With r2SCAN meta-GGA, we obtain for Pa2Co6C (Fm-3m) a heat of formation of -0.13 eV per atom.